Computed values

Calculations on V_O near the interface of m-ZrO₂ (001) over amorphous SiO₂ (5.9 Å into monoclinic ZrO₂ from interface 2, site bonded to 3 Zr) with HSE (remark: one site in one model; this method missed its lab check) yield a VBM-referenced vertical level of monoclinic ZrO₂, charge +2 to +1 of 4.91 eV, a lattice relaxation energy following the vertical +2 → +1 transition of 1.14 eV, a VBM-referenced vertical level of monoclinic ZrO₂, charge +1 to +2 of 2.53 eV, a lattice relaxation energy following the vertical +1 → +2 transition of 1.24 eV and a mass-weighted distortion ΔQ (+2/+1) of 2.9 amu^½ Å.
With GGA-PBEsol, we obtain for the band of the rock of NH2 bonded to two Hf (2 modes per cell) at the reacting site before the step N-H* + MoO2Cl2 → N-MoO2Cl* + HCl on aminated m-HfO₂(001) (bridging NH₂: 3.8 nm⁻², bridging OH: 3.8 nm⁻²) (cell covering 1.1 square nanometres) (remark: not checked against measurements) an IIR per cell (E ⊥ surface) of 1.7 km/mol.
Calculations on a Ge dangling bond bonded to two Si atoms and one Ge atom near the interface between SiO₂ and fully relaxed Si₀.₇₅Ge₀.₂₅(001) (1.4 Å into the Si0.75Ge0.25 from interface 1, total charge 0, reaction: Ge• + H2O → Ge-OH + H) with HSE (remark: one path at one site in one model; the bonds that change differ from those named; the released atom ends up bonded, not free; more than one step, with one saddle converged; not checked against measurements) yield a forward energy barrier of 1.75 eV.
With optB88-vdW//rev-vdW-DF2, we obtain for the reaction Ni(CH2CHCH2)(Cp)* → Ni(CH2CHCH)(Cp)* + H* on Ni/Si-terminated NiSi(111) precovered with 5.2 Cl per nm² (1.16 nm² of surface per periodic cell) (remark: the same calculation in rev-vdW-DF2 missed its lab check on clean surfaces' barriers; the layer rearranges into a higher form than its reference, and a lower one may exist; the search may have missed a lower arrangement of the layer; the barrier may be too low, as DFT didn't follow the whole path; any barrier to entering the layer is left out) an energy of the activated complex relative to the reactant in the gas phase of -0.11 eV.
Calculations on Sn on Si's site next to interstitial Cr in diamond cubic Si in Fd-3m (charge +1, spin 5/2, about C2v symmetry, nucleus: Cr with 9 Si at 2.48 to 2.78 Å and 1 Sn at 2.84 Å, part of the defect and with the most spin) with DD-PBE0 on HSE06 geometries yield an atomic spin population (Voronoi partitioning) of 3.716 electrons.
With HSE, we obtain for N on Ge's site next to Sn on Ge's site in diamond-cubic Ge in Fd-3m (net spin 1 μB at charge 0 and 0 μB at charge -1) (remark: one vibration describes it poorly; such values missed their lab check) an effective phonon energy ħΩ in charge state 0, along the 0/-1 configuration coordinate of 23 meV, a dimensionless Huang–Rhys coupling constant S for the defect relaxing in charge state -1 from its charge 0 geometry of 10 and an effective phonon energy ħΩ in charge state -1, along the 0/-1 configuration coordinate of 15 meV.
With DD-r2SCAN, we obtain for a defect pair of nitrogen at the oxygen position and interstitial fluorine (N_O–Fᵢ) in quartz (SiO₂) in P3₂21 (spin state with total moment 1 μB for defect charge -1 and 0 μB for defect charge -2) (remark: it has rearranged away from the named sites; the pair isn't bound at some charges) a (−1/−2) defect level above the top of the valence band of 6.64 eV and a (−1/−2) defect level below the bottom of the conduction band of 3.94 eV.
With PBEsol on HSE06 geometries, we obtain for B on Ga's site next to In on Ga's site in wurtzite GaN in P63mc (charge +1, spin 1/2, about C1 symmetry, nucleus: Ga with 4 N at 1.93 to 1.95 Å, 1.93 Å from the atom with the most spin, the higher in isotropic coupling's size of 2 such) (remark: the isotropic part lacks core polarization) a ⁶⁹Ga isotropic hyperfine coupling of -77.5 MHz and an axial hyperfine coupling constant b of ⁶⁹Ga (with A∥ = a + 2b) of -1.47 MHz.
With PBEsol ΔSCF on HSE06 geometries, we obtain for an O atom (bonded to 1 H at 0.98 Å and 2 Ge at 1.89 to 2.04 Å; bonded to the added H; 0.5 Å into the amorphous GeO2 from the interface) at interstitial H (charge +1; 0.1 Å into the amorphous GeO2 from the interface) in a stack of GeO₂-covered Ge(001) (remark: atoms' shifts narrowly missed their lab check; one small model of the interface) an O 1s XPS peak shift toward higher binding energy from the average position inside the amorphous GeO₂ before the defect is introduced of 1.43 eV, a ΔE_init(O 1s) relative to the mean binding energy inside defect-free a-GeO₂ of 1.82 eV and a total minus initial-state O 1s BE shift, both measured from the mean line inside the amorphous GeO₂ with the defect absent of -0.39 eV.
With LAK with a full core hole on r2SCAN geometries, we obtain for an O atom (neighbours Zn at 1.92 Å (which has 4 O), Zn at 2.00 Å (4 O), In at 2.21 Å (5 O), In at 2.23 Å (6 O)) in amorphous InGaZnO4 of low density (5.24 g/cm³) (defect-free, quenched sample 5, 1 eV broadening, energy scale calibrated to ZnO's measured peak) (remark: not checked against measurements; a learned potential made the glass) an O K-edge absorption cross section at the 1st of 2 peaks of 1.15 Mb and a maximum cross-section σ_max of O K-edge absorption peak 2 of 2 of 0.70 Mb.
With r²SCAN, we obtain for an O atom (bonded to 3 Ga; 2.81 Å from the defect) at an O vacancy holding one H (charge +1; as H on metal; the missing O was bonded to 3 Ga; nearest metals Ga at 1.9 Å, Ga at 2.2 Å, Ga at 2.6 Å, Ga at 2.7 Å and Ga at 2.9 Å) in a-Ga₂O₃ (remark: not checked against measurements; a learned potential made the glass; without the cell's charged background, about 0.2 eV higher per unit of positive charge; with the core hole its sign may differ) an initial-state contribution to the O 1s binding energy shift from the average over O atoms in the defect-free film of -0.49 eV and an O 1s binding energy shift in the initial-state approximation, relative to the same atom without the defect of -0.07 eV.
Calculations on a defect pair of phosphorus at the silicon position and a carbon-site vacancy (P_Si–V_C) in 3C-SiC (3C polytype, charge +2, spin 1/2, about C3v symmetry, nucleus: Si with 4 C at 1.88 to 1.89 Å, 4.43 Å from the atom with the most spin, mean of 3 alike) with DD-PBE0 on HSE06 geometries yield an atomic spin population (Voronoi partitioning) of 0.002 electrons.